short-circuited SrNbO3(001)/wurtzite GaN(0001)/SrNbO3(001) capacitor with SrO-terminated electrodes, ferroelectric thickness 8 cation layers, mismatch strain applied to the cubic perovskite SrNbO3, abrupt junctions, one domain by PBEsol on r2SCAN+rVV10 geometries (remark: the same calculation in HSE06 missed its lab check; an electrode reconstructed; carriers spilled into the film in r2SCAN+rVV10, so barriers and fields reflect a pinned band edge, not the interface; in GaN, electron barriers came out too high and hole barriers too low) → electron barrier Φe at the interface with negative bound polarization charge 1.88 eV, n-type Schottky barrier with polarisation pointing towards the interface -0.63 eV, depth of the valence-band maximum below the electrode Fermi level (P away from the interface) 0.01 eV, Φp (P pointing toward the interface) 2.53 eV
short-circuited Ru(0001)/Hf0.5Zr0.5O2(111)/Ru(0001) capacitor with a polar Pca2_1 film, film 6 cation planes thick, ordered alloying, hcp Ru at the film's in-plane lattice constant, sharp monodomain, cubic fluorite reference for P, Pt monolayer substituting the top electrode's film-side first plane, polarization pointing from the top interface toward the bottom by RPBE on r2SCAN+rVV10 geometries (remark: the same calculation in HSE06 missed its lab check) → electron barrier Φe at the interface with negative bound polarization charge 2.09 eV, n-type Schottky barrier with polarisation pointing towards the interface 1.84 eV, depth of the valence-band maximum below the electrode Fermi level (P away from the interface) 2.04 eV, Φp (P pointing toward the interface) 2.29 eV
a shorted capacitor of polar (Pca21) Hf0.5Zr0.5O2 (001) between Mo(110) electrodes, 8 cation planes thick, ordered alloy, bcc Mo strained to fit the film, abrupt single-domain model, polarization counted from cubic fluorite, with V in place of all the outermost cations and 1/2 O added for each outermost cation at its top interface, polarized toward the top interface by RPBE on r2SCAN+rVV10 geometries (remark: the same calculation in HSE06 missed its lab check; sensitive to spin) → electron barrier Φe at the interface with negative bound polarization charge 1.49 eV, n-type Schottky barrier with polarisation pointing towards the interface 2.08 eV, depth of the valence-band maximum below the electrode Fermi level (P away from the interface) 2.68 eV, Φp (P pointing toward the interface) 2.09 eV
short-circuited W(110)/wurtzite Al0.67Sc0.33N(0001)/W(110) capacitor, 8 cation planes thick, ordered alloy with zigzag chains of the rarer cation, bcc W strained to fit the film, abrupt single-domain model, with 2/3 N added for each outermost cation at its top interface, polarized away from the top interface by PBEsol on r2SCAN+rVV10 geometries (remark: the same calculation in HSE06 missed its lab check; an electrode reconstructed) → electron barrier Φe at the interface with negative bound polarization charge 1.59 eV, n-type Schottky barrier with polarisation pointing towards the interface 1.16 eV, depth of the valence-band maximum below the electrode Fermi level (P away from the interface) 1.17 eV, Φp (P pointing toward the interface) 1.61 eV
tetragonal P4mm BaTiO3(001) ferroelectric capacitor with Pt(001) electrodes under short-circuit boundary conditions, 17 cation planes thick, ending in TiO2, fcc Pt strained to fit the film, abrupt single-domain model, with Sn in place of all the outermost cations at its top interface, polarized toward the top interface, reached by spontaneous reversal from the opposite polarity by HSE06 band edges on the r2SCAN+rVV10 line-up (remark: this method missed its lab check) → electron barrier Φe at the interface with negative bound polarization charge 0.87 eV, n-type Schottky barrier with polarisation pointing towards the interface 1.98 eV, depth of the valence-band maximum below the electrode Fermi level (P away from the interface) 2.49 eV, Φp (P pointing toward the interface) 1.38 eV
polar o-phase (Pca21) Hf0.5Zr0.5O2 (111) layer between two grounded Rh (111) contacts, 6 cation planes thick, ordered alloy, fcc Rh strained to fit the film, abrupt single-domain model, polarization counted from cubic fluorite, with 1/2 O added for each outermost cation at its top interface, polarized toward the top interface by RPBE on r2SCAN+rVV10 geometries (remark: the same calculation in HSE06 missed its lab check) → electron barrier Φe at the interface with negative bound polarization charge 1.98 eV, n-type Schottky barrier with polarisation pointing towards the interface 2.56 eV, depth of the valence-band maximum below the electrode Fermi level (P away from the interface) 2.18 eV, Φp (P pointing toward the interface) 1.59 eV
tetragonal P4mm KNbO3(001) ferroelectric capacitor with Fe(001) electrodes under short-circuit boundary conditions, thickness 17 cation planes, terminated by KO, body-centered cubic iron strained to match the ferroelectric, abrupt junctions, single-domain state by LDA on r2SCAN+rVV10 geometries (remark: the same calculation in HSE06 missed its lab check; sensitive to the k-mesh; carriers spilled into the film in r2SCAN+rVV10, so barriers and fields reflect a pinned band edge, not the interface) → electron barrier Φe at the interface with negative bound polarization charge 0.20 eV, n-type Schottky barrier with polarisation pointing towards the interface -0.45 eV, depth of the valence-band maximum below the electrode Fermi level (P away from the interface) 1.32 eV, Φp (P pointing toward the interface) 1.97 eV
short-circuited Mo(110)/wurtzite Al0.67Sc0.33N(0001)/Mo(110) capacitor, 8 cation planes thick, ordered alloy with zigzag chains of the rarer cation, bcc Mo strained to fit the film, abrupt single-domain model, with 1 N removed and 1 O added for each outermost cation at its top interface, polarized away from the top interface by PBEsol on r2SCAN+rVV10 geometries (remark: the same calculation in HSE06 missed its lab check) → electron barrier Φe at the interface with negative bound polarization charge 0.77 eV, n-type Schottky barrier with polarisation pointing towards the interface 1.20 eV, depth of the valence-band maximum below the electrode Fermi level (P away from the interface) 2.15 eV, Φp (P pointing toward the interface) 1.72 eV
short-circuited Cu(111)/ZrO2(001)/Cu(111) capacitor with a polar Pca2_1 film, MFM stack with abrupt interfaces, single-domain FE of 8 cation layers, FCC copper strained to the FE lattice, P counted from nonpolar cubic fluorite by LDA on r2SCAN+rVV10 geometries (remark: the same calculation in HSE06 missed its lab check) → n-type Schottky barrier with polarisation pointing towards the interface 2.18 eV, Φp (P pointing toward the interface) 1.63 eV
ZrN/o-Hf0.5Zr0.5O2/ZrN stack in short circuit ((001)-oriented Pca2_1 film, N-terminated (111) electrodes), cation-ordered monodomain film of 8 cation layers, rocksalt ZrN electrodes strained to the film lattice, sharp interfaces, P relative to cubic fluorite by PBEsol with a finer k-mesh on r2SCAN+rVV10 geometries (remark: the same calculation in HSE06 missed its lab check; the electrode is strained by up to 6.7%; an electrode reconstructed) → electron barrier Φe at the interface with negative bound polarization charge 0.59 eV, n-type Schottky barrier with polarisation pointing towards the interface 1.07 eV, depth of the valence-band maximum below the electrode Fermi level (P away from the interface) 3.48 eV, Φp (P pointing toward the interface) 3.00 eV
shorted capacitor of tetragonal (P42/nmc) HfO2 (100) between O-ended RuO2(100) electrodes, 8 cation planes thick, clamped to the polar phase's lattice, pseudocubic indices, fourfold axis in the plane along the polar phase's long axis, rutile RuO2 strained to fit the film, abrupt single-domain model by RPBE on r2SCAN+rVV10 geometries (remark: the same calculation in HSE06 missed its lab check; the film's middle turned polar; an electrode reconstructed) → electron barrier height averaged over both interfaces 2.85 eV, mean Schottky barrier for holes at the two interfaces 1.73 eV
ferroelectric orthorhombic (Pca2_1) Hf0.5Zr0.5O2 (001) film sandwiched between short-circuited NiO2-terminated LaNiO3(001) electrodes, 8 cation planes thick, ordered alloy, cubic perovskite LaNiO3 strained to fit the film, abrupt single-domain model, polarization counted from cubic fluorite by LDA on r2SCAN+rVV10 geometries (remark: the same calculation in HSE06 missed its lab check; the electrode is strained by up to 6.2%; an electrode reconstructed; a band edge is near the Fermi level in r2SCAN+rVV10, so carriers may spill into the film) → electron barrier Φe at the interface with negative bound polarization charge 3.84 eV, n-type Schottky barrier with polarisation pointing towards the interface 3.84 eV, depth of the valence-band maximum below the electrode Fermi level (P away from the interface) 0.15 eV, Φp (P pointing toward the interface) 0.14 eV